Simulation summary

formula; space group; case; method; remark; result
quartz (SiO₂); No. 154; complex formed by a germanium-for-silicon substitution and a tin-for-silicon substitution, charge 0; r²SCAN; such values missed their lab check; "initial-state ΔBE(O 1s) vs. defect-free crystal (single atom at r = 3.1 Å from defect center) 0.02 eV; initial-state ΔBE(Si 2p) vs. defect-free crystal (single atom at r = 3.5 Å from defect center) 0.00 eV; initial-state ΔBE(Si 2p) vs. defect-free crystal (single atom at r = 3.6 Å from defect center) -0.16 eV; initial-state ΔBE(Si 2p) vs. defect-free crystal (single atom at r = 3.8 Å from defect center) -0.01 eV; initial-state ΔBE(Si 2p) vs. defect-free crystal (single atom at r = 4.0 Å from defect center) -0.14 eV; initial-state ΔBE(Si 2p) vs. defect-free crystal (single atom at r = 4.1 Å from defect center) -0.10 eV"
InGaZnO4; P2/m; Mg on Zn's site next to interstitial O, Ga and Zn ordered in rows, charge -2; r²SCAN; such values missed their lab check; "initial-state O 1s ΔBE referenced to the defect-free host (1 atom, distance to defect center 3.1 Å, algebraic minimum over 2 nonequivalent sites at that distance) -1.19 eV; O 1s BE shift vs. defect-free bulk in the initial-state approximation (single atom 3.1 Å from the defect centre, higher-valued of 2 environments at this distance) -0.96 eV; initial-state ΔBE(O 1s) vs. defect-free crystal (single atom at r = 3.4 Å from defect center) -1.38 eV"
m-HfO₂; -; bismuth-for-hafnium substitution, charge -1; r²SCAN; such values missed their lab check; "initial-state O 1s ΔBE referenced to the defect-free host (1 atom, distance to defect center 2.2 Å, algebraic minimum over 2 nonequivalent sites at that distance) -0.33 eV; O 1s BE shift vs. defect-free bulk in the initial-state approximation (single atom 2.2 Å from the defect centre, higher-valued of 2 environments at this distance) -0.17 eV; initial-state ΔBE(O 1s) vs. defect-free crystal (single atom at r = 2.3 Å from defect center) -0.22 eV; initial-state ΔE_B(O 1s) w.r.t. perfect crystal (avg. of 2 atoms at r = 2.4 Å from defect center, lower-valued of 2 site types at this r) -0.41 eV; O 1s BE shift vs. defect-free bulk in the initial-state approximation (single atom 2.4 Å from the defect centre, higher-valued of 2 environments at this distance) -0.28 eV; initial-state ΔBE(O 1s) vs. defect-free crystal (single atom at r = 2.5 Å from defect center) -0.47 eV"
HfZrO4; Pc; interstitial N, polar orthorhombic phase, Hf and Zr in alternate (001) planes, charge -1, on the O site with 2 Zr at 2.04 to 2.16 Å and 1 Hf at 2.13 Å; r²SCAN; such values missed their lab check; "initial-state ΔBE(O 1s) vs. defect-free crystal (single atom at r = 0.7 Å from defect center) 1.09 eV; initial-state ΔBE(O 1s) vs. defect-free crystal (single atom at r = 2.5 Å from defect center) -0.13 eV; mean initial-state O 1s binding energy shift of 2 atoms at 2.7 Å from the defect centre, relative to the pristine crystal -0.15 eV; initial-state ΔBE(O 1s) vs. defect-free crystal (single atom at r = 2.8 Å from defect center) -0.06 eV; initial-state ΔBE(O 1s) vs. defect-free crystal (single atom at r = 2.9 Å from defect center) -0.20 eV; initial-state O 1s ΔBE referenced to the defect-free host (1 atom, distance to defect center 3.0 Å, algebraic minimum over 2 nonequivalent sites at that distance) -0.30 eV"
baddeleyite (ZrO₂); -; complex formed by a magnesium-for-zirconium substitution and a missing oxygen atom, charge 0, on the O site with 3 Zr at 2.05 to 2.16 Å; r²SCAN; such values missed their lab check; "initial-state O 1s ΔBE referenced to the defect-free host (1 atom, distance to defect center 2.0 Å, algebraic minimum over 2 nonequivalent sites at that distance) -0.28 eV; O 1s BE shift vs. defect-free bulk in the initial-state approximation (single atom 2.0 Å from the defect centre, higher-valued of 2 environments at this distance) 0.00 eV; initial-state ΔBE(O 1s) vs. defect-free crystal (single atom at r = 2.1 Å from defect center) -0.47 eV; initial-state ΔBE(O 1s) vs. defect-free crystal (single atom at r = 2.6 Å from defect center) -0.54 eV; initial-state ΔBE(O 1s) vs. defect-free crystal (single atom at r = 2.7 Å from defect center) -0.42 eV; initial-state O 1s ΔBE referenced to the defect-free host (1 atom, distance to defect center 3.2 Å, algebraic minimum over 2 nonequivalent sites at that distance) -0.28 eV"
rutile SnO2; P42/mnm; Sb on Sn's site next to Zn on Sn's site, charge -1; r²SCAN; such values missed their lab check; "mean initial-state O 1s binding energy shift of 2 atoms at 1.3 Å from the defect centre, relative to the pristine crystal -0.62 eV; initial-state ΔE_B(O 1s) w.r.t. perfect crystal (avg. of 2 atoms at r = 2.6 Å from defect center, lower-valued of 2 site types at this r) -1.00 eV; mean O 1s BE shift vs. defect-free bulk in the initial-state approximation (2 atoms 2.6 Å from the defect centre, higher-valued of 2 groups at this distance) 0.03 eV; mean initial-state O 1s binding energy shift of 2 atoms at 3.4 Å from the defect centre, relative to the pristine crystal 0.14 eV; mean initial-state O 1s binding energy shift of 2 atoms at 3.5 Å from the defect centre, relative to the pristine crystal -1.20 eV; mean initial-state O 1s binding energy shift of 2 atoms at 3.9 Å from the defect centre, relative to the pristine crystal -0.34 eV"
sapphire (Al₂O₃); -; complex formed by a carbon-for-oxygen substitution and a missing oxygen atom, charge 0; r²SCAN; such values missed their lab check; "initial-state ΔBE(O 1s) vs. defect-free crystal (single atom at r = 3.3 Å from defect center) 0.25 eV; initial-state ΔBE(O 1s) vs. defect-free crystal (single atom at r = 3.4 Å from defect center) 0.43 eV; initial-state ΔBE(O 1s) vs. defect-free crystal (single atom at r = 3.5 Å from defect center) 0.19 eV"
c-In₂O₃; -; complex formed by a magnesium-for-indium substitution and a missing oxygen atom, charge +1, on the In site with 6 O at 2.13 to 2.23 Å; r²SCAN; such values missed their lab check; "initial-state ΔBE(O 1s) vs. defect-free crystal (single atom at r = 2.0 Å from defect center) 0.35 eV; initial-state ΔBE(O 1s) vs. defect-free crystal (single atom at r = 2.1 Å from defect center) -0.03 eV; initial-state ΔBE(O 1s) vs. defect-free crystal (single atom at r = 2.5 Å from defect center) -0.08 eV; initial-state ΔBE(O 1s) vs. defect-free crystal (single atom at r = 2.7 Å from defect center) -0.15 eV; initial-state ΔBE(O 1s) vs. defect-free crystal (single atom at r = 3.2 Å from defect center) -0.15 eV; initial-state ΔBE(O 1s) vs. defect-free crystal (single atom at r = 3.4 Å from defect center) 0.82 eV"
β-Ga₂O₃; -; molybdenum-for-gallium substitution, charge +3, on the Ga site with 4 O at 1.84 to 1.87 Å; r²SCAN; such values missed their lab check; mean O 1s BE shift vs. defect-free bulk in the initial-state approximation (2 atoms 3.4 Å from the defect centre, higher-valued of 2 groups at this distance) 1.02 eV
wurtzite ZnO; No. 186; complex formed by a sodium-for-zinc substitution and a hydrogen interstitial defect, charge 0; r²SCAN; such values missed their lab check; "initial-state ΔBE(O 1s) vs. defect-free crystal (single atom at r = 0.6 Å from defect center) 1.19 eV; initial-state ΔE_B(O 1s) w.r.t. perfect crystal (avg. of 2 atoms at r = 3.2 Å from defect center, lower-valued of 2 site types at this r) -0.83 eV; O 1s BE shift vs. defect-free bulk in the initial-state approximation (single atom 3.2 Å from the defect centre, higher-valued of 2 environments at this distance) -0.76 eV; mean initial-state O 1s binding energy shift of 2 atoms at 3.3 Å from the defect centre, relative to the pristine crystal 0.13 eV; mean initial-state O 1s binding energy shift of 2 atoms at 3.4 Å from the defect centre, relative to the pristine crystal 0.18 eV"